Computed values

LDA run on γ-Zn3P2O8, +2% [010] uniaxial strain, lateral dimensions fixed finished: electron effective mass m* = 0.42 m0
MACE-MPA-0 (machine-learned potential) run on HfZr3Se8 (space group P-4m2, No. 115) finished: heat of formation = -1.05 eV atom⁻¹
PBE+U run on RbKCoF4 (space group P-1, No. 2) finished: largest atomic spin magnetic moment = 2.800 μB
LDA run on MgSiN2 (space group R3m) finished: mean atomic volume = 10.5 Å³/atom